Simulation summary

tetragonal barium metatitanate in P4mm, Va_Ti×, 30-atom simulation cell, -2.4% equibiaxial strain parallel to (001)
functional: DFT-PBE
total magnetization of the cell: 4 Bohr magnetons
largest on-site spin moment: 0.504 Bohr magnetons

In₆Ga₂Se₅S₃ in Pm, Br_Se (site 1 of 5), Br doping level: 20%
functional: DFT (r2SCAN)
remark: doubtful: the moment doesn't fit the electron count, so bands are partly filled on this k-mesh
total magnetization of the cell: 0.801 Bohr magnetons
largest on-site spin moment: 0.089 Bohr magnetons

GeSi₂O₆ in C2, Va_Ge×, 36-atom supercell
functional: WC
total magnetization of the cell: 4 Bohr magnetons
largest on-site spin moment: 0.853 Bohr magnetons

Pb₃ZrTi₂O₉ in P4mm, Bi_Pb (site 3 of 3), on 1 of 6 sublattice sites
functional: DFT-PBE
remark: doubtful
total magnetization of the cell: 0.251 Bohr magnetons
largest on-site spin moment: 0.053 Bohr magnetons

MgTiO3 in C2/m, neutral Ti vacancy, 30-atom cell
functional: PBE+U
total magnetization of the cell: 4.001 Bohr magnetons
largest on-site spin moment: 0.947 Bohr magnetons

Cd6S3SeTe2 in P3m1, neutral Cd vacancy (site 5 of 6), 36-atom cell
functional: PBEsol+D3(BJ)
remark: doubtful
total magnetization of the cell: 0.476 Bohr magnetons
largest on-site spin moment: 0.047 Bohr magnetons

ordered Hf₀.₇₅Zr₀.₂₅S₂ in C2/m, Va_Hf× (site 2 of 2), 24-atom supercell
functional: DFT-PBE
remark: doubtful: the moment doesn't fit the electron count, so bands are partly filled on this k-mesh
total magnetization of the cell: 0.846 Bohr magnetons
largest on-site spin moment: 0.188 Bohr magnetons

MgCdSTe in P3m1, Cu_Mg, biaxially strained by +1% in the ordered crystal's own (0001) plane, 1 out of 9
functional: DFT-PBE
remark: doubtful
total magnetization of the cell: 0.997 Bohr magnetons

ordered Ge₀.₂₅Si₀.₇₅O₂ in C2/m, N_O (site 1 of 3), N doping level: 6.25%
functional: PBE+D3(BJ)
total magnetization of the cell: 1 Bohr magnetons
largest on-site spin moment: 0.289 Bohr magnetons

Ge3Si3N8 in Imm2, B substituting for Ge (6-fold site), 1 in 6
functional: DFT (LDA)
total magnetization of the cell: 0.985 Bohr magnetons
largest on-site spin moment: 0.137 Bohr magnetons

α-trigermanium tetranitride, S_N (site 3 of 4), on 1 of 16 sublattice sites
functional: DFT-PBEsol
total magnetization of the cell: 0.926 Bohr magnetons
largest on-site spin moment: 0.125 Bohr magnetons

Sn3Ge3N8 in P-6, Si substituting for N (next to 2 Ge and 1 Sn), 6.25% Si
functional: DFT-PBE
total magnetization of the cell: 0.926 Bohr magnetons
largest on-site spin moment: 0.200 Bohr magnetons

Mg₄GeSiO₈ in P3m1, Va_Mg× (site 1 of 2), 28-atom supercell
functional: r2SCAN+D3(BJ)
total magnetization of the cell: 2 Bohr magnetons
largest on-site spin moment: 0.357 Bohr magnetons

W2Mo2S3Se5 in P3m1, Fe substituting for Mo (site 1 of 2), 1 in 6
functional: PBE+D3(BJ)
total magnetization of the cell: 2 Bohr magnetons
largest on-site spin moment: 1.349 Bohr magnetons

ZnO in Immm, neutral Zn vacancy, under -1% of biaxial strain in the (110) plane, 32-atom cell
functional: PBE+D3(BJ)
remark: doubtful: the moment doesn't fit the electron count, so bands are partly filled on this k-mesh
total magnetization of the cell: 1.894 Bohr magnetons
largest on-site spin moment: 0.112 Bohr magnetons

CsLaZnTe₃ in Cmcm, Va_La×, 36-atom supercell
functional: DFT-PBE
remark: doubtful: the moment doesn't fit the electron count, so bands are partly filled on this k-mesh
total magnetization of the cell: 2.013 Bohr magnetons
largest on-site spin moment: 0.213 Bohr magnetons

GeP, Si substituting for P (site 1 of 3) in a sheet, 1 in 18
functional: PBE+D3
total magnetization of the cell: 1 Bohr magnetons
largest on-site spin moment: 0.187 Bohr magnetons

ordered K₀.₂₅Na₀.₇₅I in Pm3̄m, Te_I (next to 6 Na), on 1 of 16 sublattice sites
functional: HSE06+D3(BJ)
total magnetization of the cell: 1 Bohr magnetons
largest on-site spin moment: 0.449 Bohr magnetons

ordered Mg₀.₅Zn₀.₅O in P3m1, Va_Mg× (site 3 of 3), 36-atom supercell
functional: DFT-PBE
remark: doubtful: the moment doesn't fit the electron count, so bands are partly filled on this k-mesh
total magnetization of the cell: 1.754 Bohr magnetons
largest on-site spin moment: 0.319 Bohr magnetons

VCr₂O₆ in P4₂/mnm, Fe_V, on 1 of 4 sublattice sites
functional: DFT (r2SCAN)
total magnetization of the cell: 21 Bohr magnetons
largest on-site spin moment: 2.378 Bohr magnetons

ZrHf₂N₄ in Pm, Fᵢ×, 28-atom supercell
functional: vdW-DF
total magnetization of the cell: 1 Bohr magnetons
largest on-site spin moment: 0.513 Bohr magnetons

aluminium nitride, Va_N× in a sheet, 32-atom supercell
functional: DFT (LDA)
remark: doubtful: the moment doesn't fit the electron count, so bands are partly filled on this k-mesh
total magnetization of the cell: 0.505 Bohr magnetons
largest on-site spin moment: 0.029 Bohr magnetons

Cs₂Mg₂Br₃I₃ in P6̄m2, Va_Cs× (site 2 of 2), 30-atom supercell
functional: PW91
remark: doubtful: the moment doesn't fit the electron count, so bands are partly filled on this k-mesh
total magnetization of the cell: 0.580 Bohr magnetons
largest on-site spin moment: 0.035 Bohr magnetons

CdMnS₂ in R3m, Va_Mn×, 28-atom supercell
functional: DFT-PBE
total magnetization of the cell: 28 Bohr magnetons
largest on-site spin moment: 4.492 Bohr magnetons

Cu₂ZnGeTe₄ in I4̄, Co_Cu (site 1 of 2), biaxial ε_∥ = +0.8% on (001), 25% Co
functional: DFT-PBEsol
remark: doubtful: the moment doesn't fit the electron count, so bands are partly filled on this k-mesh
total magnetization of the cell: 1.773 Bohr magnetons
largest on-site spin moment: 1.404 Bohr magnetons

CdZnC4N4S4 in I-4, neutral N-on-S antisite, 28-atom cell
functional: DFT-PBEsol
total magnetization of the cell: 1 Bohr magnetons
largest on-site spin moment: 0.355 Bohr magnetons

2H-tungsten(IV) selenide in P6₃/mmc, W_Se×, 24-atom simulation cell, +0.5% equibiaxial strain parallel to (0001)
functional: DFT (LDA)
total magnetization of the cell: 0.064 Bohr magnetons
largest on-site spin moment: 0.055 Bohr magnetons

Sn₄SiGeN₈ in Pm, Al_Sn (site 3 of 4), Al doping level: 12.5%
functional: DFT-PBE
remark: doubtful: the moment doesn't fit the electron count, so bands are partly filled on this k-mesh
total magnetization of the cell: 0.698 Bohr magnetons
largest on-site spin moment: 0.173 Bohr magnetons

WMoS2Se2 in P-6m2, neutral W vacancy, 24-atom cell
functional: PBE+D3(BJ)
remark: doubtful: the moment doesn't fit the electron count, so bands are partly filled on this k-mesh
total magnetization of the cell: 0.735 Bohr magnetons
largest on-site spin moment: 0.086 Bohr magnetons

BiSbSe₂Te, Va_Te× (next to 4 Bi and 2 Sb) in a sheet, 20-atom supercell
functional: vdW-DF-cx
total magnetization of the cell: 0.032 Bohr magnetons
largest on-site spin moment: 0.008 Bohr magnetons

sylvite (muriate of potash), Kᵢ×, 32-atom supercell
functional: DFT-PBEsol
remark: doubtful: the moment doesn't fit the electron count, so bands are partly filled on this k-mesh
total magnetization of the cell: 0.732 Bohr magnetons
largest on-site spin moment: 0.005 Bohr magnetons

MnBi₂Se₂Te₂ in P1, S_Se (next to 3 Bi), on 1 of 8 sublattice sites
functional: r2SCAN+rVV10
total magnetization of the cell: 0.000 Bohr magnetons
largest on-site spin moment: 4.342 Bohr magnetons